low-k organosilicate glass (SiCOH) with a 1:3 CH3:Si ratio (Si30C10O55H30 supercell), reaction Si-O + HCl → Si-Cl + H-O of one molecule with one Si-O bond, representative scissile bond of 1.62 Å, attacked Si center 4-fold coordinated by O, departing O 2-fold by Si with a bond angle of 132° / PBE0-D3(BJ) on r2SCAN+rVV10 geometries (remark: barely checked against measurements; the glass is a bond-switching model; probably about 0.2 eV too low, to judge by coupled cluster on molecules; the highest of 2 saddles) / E(TS) − E(free molecule) − E(empty glass): 1.46 eV / activation energy E_a from the lowest-energy pre-reaction state at the bond: 1.81 eV
clean NiAl(110), reaction MoO2Cl2 → MoO2Cl* + Cl*, lateral cell area: 0.92 nm² / rev-vdW-DF2//r2SCAN+rVV10 (remark: r2SCAN+rVV10 missed its lab check on barriers; a higher saddle may lie on the way) / apparent activation energy relative to the separated reactants: -2.18 eV
bare W(110), reaction [C3H8N]* + HfCp(NMe2)3 → NMe2* + [C3H8N]Hf(C5H5)(NMe2)2* (HfCp(NMe2)3 = (cyclopentadienyl)tris(dimethylamido)hafnium) at a full inhibitor layer of trimethylamine (bound by NMe3 → C3H8N* + ½ H2; 3.4 per nm²), 1.48 nm² cell / r2SCAN+rVV10 (remark: not checked against measurements; from a constrained structure, not a true saddle) / apparent activation energy relative to the separated reactants: 2.53 eV / barrier height measured from the adsorbed state: 3.30 eV
OH-terminated amorphous HfO2 (6.7 OH nm⁻²), reaction O-H* + Hf(NMe2)4 → O-Hf(NMe2)3* + HNMe2 (Hf(NMe2)4 = tetrakis(dimethylamido)hafnium) at a full inhibitor layer of methoxytrimethylsilane (bound by SiMe3(OMe) + H* → SiC3H9* + CH4O; 2.5 per nm²), lateral cell area: 1.19 nm² / optB88-vdW//r2SCAN+rVV10 (remark: not checked against measurements; a surface atom is drawn up, over an unknown barrier; one patch of a glass that a learned potential made; the top may be a constrained point on the way into the layer) / apparent activation energy relative to the separated reactants: 0.39 eV / barrier height measured from the adsorbed state: 1.56 eV / transition-state destabilization by the inhibitor (positive if raised), inhibited minus uninhibited surface at their respective best sites: 2.40 eV
a-Si3N4 with 4.3 NH2/nm² and 4.3 NH/nm², reaction [C2H3O2]* + HfCp2Me2 → Me* + [C2H3O2]Hf(C5H5)2Me (HfCp2Me2 = bis(cyclopentadienyl)dimethylhafnium) at a full inhibitor layer of acetic acid (bound by AcOH + NH2* → C2H3O2* + NH3; 4.3 per nm²), lateral cell area: 1.16 nm² / rev-vdW-DF2//r2SCAN+rVV10 (remark: not checked against measurements; from a constrained structure, not a true saddle; its edge-sharing tetrahedra may be unusually reactive; one patch of a glass that a learned potential made; other bonds change too; the slab has a lower form; the true top may be higher) / apparent activation energy relative to the separated reactants: 1.75 eV / barrier height measured from the adsorbed state: 2.50 eV
SiOCH model surface of methylated a-SiO2 (2.8 Si-CH3/nm², 1.4 OH/nm²), reaction O-H* + Ru(dmbd)(CO)3 → O-Ru(CO)3(dmbd·H)* (Ru(dmbd)(CO)3 = tricarbonyl(2,3-dimethylbutadiene)ruthenium) at a full inhibitor layer of bis(dimethylamino)dimethylsilane (bound by SiMe2(NMe2)2 + H* → SiC4H12N* + C2H7N; 0.7 per nm²), lateral cell area: 1.45 nm² / r2SCAN+rVV10 (remark: not checked against measurements; one patch of a glass that a learned potential made; the slab may have a lower form) / apparent activation energy relative to the separated reactants: 2.61 eV / barrier height measured from the adsorbed state: 3.22 eV / transition-state destabilization by the inhibitor (positive if raised), inhibited minus uninhibited surface at their respective best sites: 2.08 eV / ΔE_r for forming the adsorbed products from the non-interacting reactants: 1.87 eV
hydrogenated amorphous SiCN with 21 atomic percent hydrogen (simulated as Si46N32C26H28), reaction Si-H + H2O → Si-OH + H2 of one molecule with one Si-H bond, r(Si–H) = 1.49 Å, one bond selected for low E_TS, attacked Si CN = 1 (H) + 1 (N) + 2 (C), leaving H CN = 1 (Si) / r2SCAN on r2SCAN+rVV10 geometries (remark: barely checked against measurements; the glass is a bond-switching model; other bonds change too; this glass's gap and easiest reactions may be those of defects; probably about 0.2 eV too low, to judge by coupled cluster on molecules) / E(TS) − E(free molecule) − E(empty glass): 1.12 eV / activation energy E_a from the lowest-energy pre-reaction state at the bond: 1.76 eV
bare Cu(111), reaction HfCp(NMe2)3 → C11H22HfN3* + H* (by C-H scission; HfCp(NMe2)3 = (cyclopentadienyl)tris(dimethylamido)hafnium) at a full inhibitor layer of HCOOH (bound by HCOOH → CHO2* + ½ H2; 6.7 per nm²), less one molecule per cell,, 1.48 nm² cell / r2SCAN+rVV10 (remark: not checked against measurements) / apparent activation energy relative to the separated reactants: -0.59 eV / barrier height measured from the adsorbed state: 0.38 eV / transition-state destabilization by the inhibitor (positive if raised), inhibited minus uninhibited surface at their respective best sites: 0.05 eV / ΔE_r for forming the adsorbed products from the non-interacting reactants: -1.08 eV
clean, stepped (001) surface of silicon (2×1, SB steps, rebonded edge), reaction AsH2C(CH3)3(g) → AsHC(CH3)3* + H* (dissociative adsorption) at two neighbouring rebonded atoms at a step's foot (bare Si and bare Si), 4.73 nm² slab cell / r2SCAN+rVV10 (remark: this method missed its lab check on barriers; the steps were kept buckled, though a level form with spins is lower in some methods) / TS energy vs. separated reactants: -1.41 eV
amorphous WO3 with 4.1 OH per nm² (a model of tungsten's native oxide), reaction O-H* + Ru(tmm)(CO)3 → O-Ru(CO)3(tmm·H)* (Ru(tmm)(CO)3 = tricarbonyl(trimethylenemethane)ruthenium) at a full inhibitor layer of acetic acid (bound by AcOH + OH* → C2H3O2* + H2O; 3.4 per nm²), less one molecule per cell,, 1.46 nm² cell / HSE06-D3(BJ)//r2SCAN+rVV10 (remark: not checked against measurements; from a constrained structure, not a true saddle; one patch of a glass that a learned potential made) / apparent activation energy relative to the separated reactants: 0.22 eV / barrier height measured from the adsorbed state: 1.12 eV / transition-state destabilization by the inhibitor (positive if raised), inhibited minus uninhibited surface at their respective best sites: 0.04 eV
bare Ru(0001), reaction Hf(NMe2)4 → Hf(NMe2)3* + NMe2* (Hf(NMe2)4 = tetrakis(dimethylamido)hafnium) at a full inhibitor layer of 1,3-dimethylimidazol-2-ylidene (bound by IMe → C5H7N2* + ½ H2; 3.8 per nm²), less one molecule per cell,, 1.57 nm² cell / r2SCAN+rVV10 (remark: not checked against measurements; from a constrained structure, not a true saddle) / apparent activation energy relative to the separated reactants: 4.27 eV / barrier height measured from the adsorbed state: 5.35 eV / transition-state destabilization by the inhibitor (positive if raised), inhibited minus uninhibited surface at their respective best sites: 7.46 eV
clean TiN(100), reaction Ru(PhEt)(Et-chd) → Ru(PhEt)* + Et-chd* (Ru(PhEt)(Et-chd) = (1-ethyl-1,4-cyclohexadiene)(ethylbenzene)ruthenium) at a full inhibitor layer of ethanol (bound by EtOH → C2H5O* + ½ H2; 6.7 per nm²), lateral cell area: 1.78 nm² / rev-vdW-DF2//r2SCAN+rVV10 (remark: not checked against measurements; a surface atom is drawn up, over an unknown barrier; from a constrained structure, not a true saddle) / apparent activation energy relative to the separated reactants: 6.39 eV / transition-state destabilization by the inhibitor (positive if raised), inhibited minus uninhibited surface at their respective best sites: 6.00 eV
hydroxylated wurtzite ZnO(0001), with 5.6 bridging OH per nm², reaction HfCl4 → HfCl3* + Cl*, 1.08 nm² cell / optB88-vdW//r2SCAN+rVV10 (remark: r2SCAN+rVV10 missed its lab check on barriers; the polar slab has an unscreened field) / apparent activation energy relative to the separated reactants: -3.07 eV
hydroxylated (-111) surface of monoclinic ZrO2, with 4.5 bridging OH groups per nm², reaction O-[C3H9Si]* + HfCl4 → O-HfCl3* + [C3H9Si]Cl at a full inhibitor layer of (dimethylamino)trimethylsilane (bound by SiMe3(NMe2) + H* → SiC3H9* + C2H7N; 3.0 per nm²), less one molecule per cell,, lateral cell area: 1.33 nm² / optB88-vdW//r2SCAN+rVV10 (remark: not checked against measurements) / apparent activation energy relative to the separated reactants: -0.76 eV / barrier height measured from the adsorbed state: 1.20 eV / ΔE_r for forming the adsorbed products from the non-interacting reactants: -2.31 eV / net reaction energy with reactants and products at infinite separation: -1.33 eV
Mo(110) (clean surface), reaction MoCl5 → MoCl5* (between the inhibitors) at a full inhibitor layer of butylamine (bound by BuNH2 → C4H10N* + ½ H2; 5.9 per nm²), less one molecule per cell,, lateral cell area: 1.54 nm² / optB88-vdW//r2SCAN+rVV10 (remark: not checked against measurements; the top may be a constrained point on the way into the layer) / apparent activation energy relative to the separated reactants: -1.10 eV
bare Co(0001), reaction MoO2Cl2 → MoO2Cl* + Cl* at a full inhibitor layer of acetylacetone (enol) (bound by Hacac → C5H7O2* + ½ H2; 2.7 per nm²), 1.47 nm² cell / optB88-vdW//r2SCAN+rVV10 (remark: not checked against measurements; the top may be a constrained point on the way into the layer) / apparent activation energy relative to the separated reactants: -0.14 eV
porous organosilicate glass (SiCOH) with two methyl groups to three Si (modelled as Si27C18O45H54), reaction Si-O + H2O → Si-OH + H-O of one molecule with one Si-O bond, mean over 3 typical bonds / r2SCAN on r2SCAN+rVV10 geometries (remark: barely checked against measurements; the glass is a bond-switching model; probably about 0.2 eV too low, to judge by coupled cluster on molecules) / E(TS) − E(free molecule) − E(empty glass): 1.51 eV / activation energy E_a from the lowest-energy pre-reaction state at the bond: 1.76 eV
OH-terminated amorphous TiO2 (4.1 OH nm⁻²), reaction [C5H7O2]* + HfCl4 → Cl* + [C5H7O2]HfCl3* at a full inhibitor layer of acetylacetone (enol) (bound by Hacac + OH* → C5H7O2* + H2O; 2.0 per nm²), less one molecule per cell,, lateral cell area: 1.46 nm² / r2SCAN+rVV10 (remark: not checked against measurements; from a constrained structure, not a true saddle; one patch of a glass that a learned potential made) / apparent activation energy relative to the separated reactants: -1.08 eV / barrier height measured from the adsorbed state: 0.61 eV
OH-terminated amorphous Al2O3 (7.2 OH nm⁻²), reaction O-[C3H9Si]* + AlMe3 → O-AlMe2* + [C3H9Si]Me (AlMe3 = trimethylaluminium) at a full inhibitor layer of (dimethylamino)trimethylsilane (bound by SiMe3(NMe2) + H* → SiC3H9* + C2H7N; 2.7 per nm²), less one molecule per cell,, lateral cell area: 1.11 nm² / HSE06-D3(BJ)//r2SCAN+rVV10 (remark: not checked against measurements; from a constrained structure, not a true saddle; one patch of a glass that a learned potential made; the slab has a lower form) / apparent activation energy relative to the separated reactants: 0.23 eV / barrier height measured from the adsorbed state: 2.06 eV
amorphous Si2N2O with 1.7 NH2, 3.4 OH and 3.4 NH per nm², reaction O-H* + HfCl4 → O-HfCl3* + HCl at a full inhibitor layer of (dimethylamino)trimethylsilane (bound by SiMe3(NMe2) + H* → SiC3H9* + C2H7N; 2.5 per nm²), 1.18 nm² cell / HSE06-D3(BJ)//r2SCAN+rVV10 (remark: not checked against measurements; from a constrained structure, not a true saddle; its edge-sharing tetrahedra may be unusually reactive; one patch of a glass that a learned potential made; the slab has a lower form) / apparent activation energy relative to the separated reactants: 1.48 eV / barrier height measured from the adsorbed state: 2.16 eV / transition-state destabilization by the inhibitor (positive if raised), inhibited minus uninhibited surface at their respective best sites: 2.55 eV
amorphous Ta2O5 with 4.7 OH per nm², reaction [C6H6N]* + MoO2Cl2 → Cl* + [C6H6N]MoO2Cl at a full inhibitor layer of aniline (bound by aniline + OH* → C6H6N* + H2O; 3.9 per nm²), less one molecule per cell,, 1.27 nm² cell / optB88-vdW//r2SCAN+rVV10 (remark: not checked against measurements; one patch of a glass that a learned potential made; the slab has a lower form) / apparent activation energy relative to the separated reactants: -0.12 eV / barrier height measured from the adsorbed state: 0.58 eV / net reaction energy with reactants and products at infinite separation: 0.39 eV
silicon-rich amorphous SiN:H containing 13 at.% hydrogen (modeled as Si52N56H16), reaction Si-H + HF → Si-F + H2 of one molecule with one Si-H bond, at one 1.49 Å bond picked for a low transition state, with the attacked Si bonded to 1 H, 2 N and 1 Si, and the leaving H to 1 Si / rev-vdW-DF2 on r2SCAN+rVV10 geometries (remark: barely checked against measurements; the glass is a bond-switching model; probably about 0.2 eV too low, to judge by coupled cluster on molecules) / E(TS) − E(free molecule) − E(empty glass): 0.54 eV / activation energy E_a from the lowest-energy pre-reaction state at the bond: 1.08 eV
amorphous SiO2 with one OH group to six Si (modelled as Si36O75H6), reaction Si-O + NH3 → Si-NH2 + H-O of one molecule with one Si-O bond, at one 1.61 Å bond picked as typical, with the attacked Si bonded to 4 O, and the leaving O to 2 Si at an angle of 134° to the bond / PBE0-D3(BJ) on r2SCAN+rVV10 geometries (remark: barely checked against measurements; the glass is a bond-switching model; probably about 0.2 eV too low, to judge by coupled cluster on molecules) / E(TS) − E(free molecule) − E(empty glass): 1.85 eV / activation energy E_a from the lowest-energy pre-reaction state at the bond: 2.22 eV
non-crystalline HfAl2O5, reaction Al-O + H2O → Al-OH + H-O of one molecule with one Al-O bond, at one 1.71 Å bond chosen for a low-energy saddle point, where the Al under attack has 4 O neighbours and the leaving O has 2 Al and 1 Hf, its other bonds lying at 123° and 128° to this one / PBE0-D3(BJ) on r2SCAN+rVV10 geometries (remark: barely checked against measurements; a learned potential made the glass; other bonds change too; probably about 0.2 eV too low, to judge by coupled cluster on molecules; the search is unsure in glasses with a metal; the attacked bond doesn't fully break) / E(TS) − E(free molecule) − E(empty glass): 0.13 eV / activation energy E_a from the lowest-energy pre-reaction state at the bond: 0.52 eV
native copper oxide modeled as Cu2O(100) with 5.6 bridging OH nm⁻², reaction O-H* + Ru(cymene)(chd) → O-Ru(cymene)(chd·H)* (Ru(cymene)(chd) = (1,3-cyclohexadiene)(p-cymene)ruthenium), lateral cell area: 1.43 nm² / rev-vdW-DF2//r2SCAN+rVV10 (remark: r2SCAN+rVV10 missed its lab check on barriers; a lower path may exist) / apparent activation energy relative to the separated reactants: 0.32 eV
phosphosilicate glass with one P to eight Si (modelled as Si32P4O74), reaction Si-O + HF → Si-F + H-O of one molecule with one Si-O bond, at one 1.62 Å bond picked for a low transition state, with the attacked Si bonded to 4 O, and the leaving O to 2 Si at an angle of 132° to the bond / rev-vdW-DF2 on r2SCAN+rVV10 geometries (remark: barely checked against measurements; the glass is a bond-switching model; probably about 0.2 eV too low, to judge by coupled cluster on molecules) / E(TS) − E(free molecule) − E(empty glass): 0.51 eV / activation energy E_a from the lowest-energy pre-reaction state at the bond: 1.06 eV
borophosphosilicate glass (BPSG) with 3 B and 2 P atoms per 14 Si atoms (Si28B6P4O75 cell), reaction Si-O + NH3 → Si-NH2 + H-O of one molecule with one Si-O bond, representative scissile bond of 1.61 Å, attacked Si center 4-fold coordinated by O, departing O 2-fold by Si with a bond angle of 150° / rev-vdW-DF2 on r2SCAN+rVV10 geometries (remark: barely checked against measurements; the glass is a bond-switching model; probably about 0.2 eV too low, to judge by coupled cluster on molecules) / E(TS) − E(free molecule) − E(empty glass): 1.84 eV
bare NiSi(010), in the setting Pnma, whose b is the shortest axis, reaction [C5H14NSi]* + HfCl4 → Cl* + [C5H14NSi]HfCl3* at a full inhibitor layer of (dimethylamino)trimethylsilane (bound by SiMe3(NMe2) → SiC5H14N* + ½ H2; 0.9 per nm²), 1.13 nm² cell / r2SCAN+rVV10 (remark: not checked against measurements; the slab has a lower form) / apparent activation energy relative to the separated reactants: 0.79 eV / barrier height measured from the adsorbed state: 2.54 eV / ΔE_r for forming the adsorbed products from the non-interacting reactants: 0.31 eV